| crystal | system | method | remark | result |
|---|---|---|---|---|
| surface reaction CH3OH_ads → CH2OH_ads + H_ads on Mo(110) with 10.7 × 10¹⁴ cm⁻² of preadsorbed O | 1.12 nm² cell | harmonic transition-state theory on rev-vdW-DF2 | this method missed its lab check on clean surfaces' barriers; the layer has a lower arrangement that the search missed; any barrier to entering the layer is left out | log₁₀ of the reaction probability per gas-surface collision at 300 °C, without blocking by the layer -4.9 |
| the reaction Al(CH3)2Cl* → Al(CH3)Cl* + CH3* on Al-terminated RuAl(100) precovered with 2.5 acac per nm² | 1.61 nm² cell, acac: acetylacetonate | harmonic transition-state theory on RPBE//rev-vdW-DF2 | the saddle has no imaginary mode on a rigid slab; any barrier to entering the layer is left out; may be too fast, as any rise to the separated fragments isn't counted | log₁₀ of the reaction probability per gas-surface collision at 300 °C, without blocking by the layer -16.7 |
| reaction Ru(dmpd)2* → Ru(dmpd)* + dmpd* on Ru(10-15) precovered with 1.2 dmpd per nm² | 1.69 nm² cell, dmpd: 2,4-dimethylpentadienyl | harmonic transition-state theory on r2SCAN+rVV10//rev-vdW-DF2 | the same calculation in rev-vdW-DF2 missed its lab check on clean surfaces' barriers; a lower path may have been missed; the saddle is mainly another motion than the bond's breaking; may be too fast, as any rise to the separated fragments isn't counted; DFT didn't follow the whole path | log₁₀ of the reaction probability per gas-surface collision at 300 °C, without blocking by the layer 0.0 |
| loss of one H atom from adsorbed N₂H₄ to the Rh(111) surface, leaving NH₂NH* and H*, at a fluorine precoverage of 11.9 atoms per nm² | simulation cell of 1.01 nm² in the surface plane | harmonic transition-state theory on rev-vdW-DF2 | this method missed its lab check on clean surfaces' barriers; a lower path, on which other bonds change too, may exist; any barrier to entering the layer is left out | log₁₀ of the reaction probability per gas-surface collision at 300 °C, without blocking by the layer 0.0 |
| (CH3)2NNH2* → CH3N(CH2)NH2* + H* on Ir(111) with 2.5 Me-amd per nm² | 1.61 nm² cell, Me-amd: N,N'-dimethylacetamidinate | harmonic transition-state theory on rev-vdW-DF2 | this method missed its lab check on clean surfaces' barriers; any barrier to entering the layer is left out; may be too fast, as any rise to the separated fragments isn't counted | log₁₀ of the reaction probability per gas-surface collision at 300 °C, without blocking by the layer -2.9 |
| reaction Ni(acac)2* → Ni(CH3C(O)CHC(CH2)O)(acac)* + H* on Ni/Si-terminated NiSi(111) precovered with 3.9 CH3 per nm² | 1.54 nm² cell, acac: acetylacetonate | harmonic transition-state theory on r2SCAN+rVV10//rev-vdW-DF2 | the same calculation in rev-vdW-DF2 missed its lab check on clean surfaces' barriers; any barrier to entering the layer is left out; may be too fast, as any rise to the separated fragments isn't counted | log₁₀ of the reaction probability per gas-surface collision at 300 °C, without blocking by the layer -2.6 |
| AlI3* → AlI2* + I* on Cl-precovered Al/Rh-terminated RhAl(110) (5.9 Cl/nm²) | 1.01 nm² cell | harmonic transition-state theory on optB88-vdW//rev-vdW-DF2 | the same calculation in rev-vdW-DF2 missed its lab check on clean surfaces' barriers; the saddle has no imaginary mode on a rigid slab; may be too fast, as any rise to the separated fragments isn't counted | log₁₀ of the reaction probability per gas-surface collision at 300 °C, without blocking by the layer 0.0 |
| AlH(CH3)2* → Al(CH3)2* + H* step on Al/Ni-terminated NiAl(110) carrying 2.4 preadsorbed acetylacetonate (acac) ligands per nm² | 1.64 nm² cell, acac: acetylacetonate | harmonic transition-state theory on rev-vdW-DF2 | this method missed its lab check on clean surfaces' barriers | log₁₀ of the reaction probability per gas-surface collision at 300 °C, without blocking by the layer 0.0 |
| surface reaction SiH3Cl_ad → SiH3_ad + Cl_ad on Si-terminated MoSi2(112) (tetragonal phase) in the presence of 6.5 coadsorbed Br per nm² | 1.24 nm² cell | harmonic transition-state theory on rev-vdW-DF2 | this method missed its lab check on clean surfaces' barriers; the layer has a lower arrangement that the search missed; the barrier may be too high, as the path starts above the reactants' lowest state; the surface itself rearranges; the layer rearranges into a higher form than its reference, and a lower one may exist | log₁₀ of the reaction probability per gas-surface collision at 300 °C, without blocking by the layer -18.6 |
| reaction SiH3N(CH3)2* → N(CH3)2* + SiH3* on Ru/Si-terminated CsCl-type RuSi(110) precovered with 4.1 N(CH3)2 per nm² | 0.97 nm² cell | harmonic transition-state theory on r2SCAN+rVV10//rev-vdW-DF2 | the same calculation in rev-vdW-DF2 missed its lab check on clean surfaces' barriers; the saddle has no imaginary mode on a rigid slab; the surface itself rearranges; the layer rearranges into a higher form than its reference, and a lower one may exist; may be too fast, as any rise to the separated fragments isn't counted; further bonds break past the saddle | log₁₀ of the reaction probability per gas-surface collision at 300 °C, without blocking by the layer -12.8 |
| reaction SiCl4* → SiCl3* + Cl* on Si-terminated TaSi2(10-12) precovered with 7.9 Cl per nm² | 1.53 nm² cell | harmonic transition-state theory on rev-vdW-DF2 | this method missed its lab check on clean surfaces' barriers; the layer has a lower arrangement that the search missed; the barrier may be too high, as the path starts above the reactants' lowest state; the surface itself rearranges; counts from the reactant's rearranged layer; the top may be too high, as its layer is in a higher form than the reactant's; may include a further rebuilding of the surface; DFT didn't follow the whole path; may be too fast, as any rise to the separated fragments isn't counted | log₁₀ of the reaction probability per gas-surface collision at 300 °C, without blocking by the layer -20.0 |
| MoO2Cl2(ads) → MoO2Cl(ads) + Cl(ads) on Mo3Si(110) (Si termination, Mo precoverage 17.7 nm⁻²) | 1.35 nm² cell | harmonic transition-state theory on r2SCAN+rVV10//rev-vdW-DF2 | the same calculation in rev-vdW-DF2 missed its lab check on clean surfaces' barriers; may be too fast, as any rise to the separated fragments isn't counted | log10 of the reaction probability per gas-surface collision at 300 °C 0.0 |
| decomposition of adsorbed WO2Cl2 to adsorbed WO2Cl and adsorbed Cl on silicon-terminated tetragonal WSi2(112) with 8.0 preadsorbed chlorine atoms per square nanometer | 1.24 nm² cell | harmonic transition-state theory on RPBE//rev-vdW-DF2 | the layer has a lower arrangement that the search missed; the saddle has no imaginary mode on a rigid slab; the surface itself rearranges; the layer rearranges into a higher form than its reference, and a lower one may exist; may include a further rebuilding of the surface; may be too fast, as any rise to the separated fragments isn't counted | log₁₀ of the reaction probability per gas-surface collision at 300 °C, without blocking by the layer -27.8 |
| decomposition of adsorbed SiHCl3 to adsorbed SiCl3 and adsorbed H on silicon-terminated C54 TiSi2(111) with 13.2 preadsorbed fluorine atoms per square nanometer | 1.36 nm² cell | harmonic transition-state theory on r2SCAN+rVV10//rev-vdW-DF2 | the same calculation in rev-vdW-DF2 missed its lab check on clean surfaces' barriers; the barrier may be too high, as the path starts above the reactants' lowest state; the surface itself rearranges; counts from the reactant's rearranged layer; the top may be too high, as its layer is in a higher form than the reactant's; the search may have missed a lower arrangement of the layer; may include a further rebuilding of the surface; the layer is metastable; may be too fast, as any rise to the separated fragments isn't counted | log₁₀ of the reaction probability per gas-surface collision at 300 °C, without blocking by the layer -20.5 |